DFT results

At the r2SCAN-D4//ωB97X-D3(BJ) level, the gas-phase dissociation NMe → N + CH3 (remark: not checked against measurements) shows a bond dissociation energy at 0 K of 3.14 eV. At the ωB97M-V//ωB97X-D3(BJ) level, the gas-phase dissociative ionization e⁻ + GeH2(OMe)2 → GeH2(OMe) + OCH3⁺ (rearranged) + 2 e⁻ (remark: not checked against measurements) shows a thermochemical threshold energy at 0 K of 10.99 eV. At the r2SCAN+rVV10//rev-vdW-DF2 level, the reaction CNC(CH2)NC* → CNCNC* + CH2* on Ni(111) (remark: not checked against measurements) shows a reaction energy (each species adsorbed separately) of 1.40 eV. At the r2SCAN+rVV10 level, (111)-oriented polar orthorhombic Hf0.5Zr0.5O2 (space group Pca2_1) between short-circuited (0001)-oriented ruthenium electrodes (6 cation planes thick, ordered alloy, hcp Ru strained to fit the film, abrupt single-domain model, polarization counted from cubic fluorite, with 1 O removed for each outermost cation at its top interface, polarized toward the top interface) (remark: not checked against measurements; includes any change in the interface's reconstruction) shows an energy change from the stoichiometric interface (relative to O2 at 0 K, uncorrected) of 4.40 eV per O removed.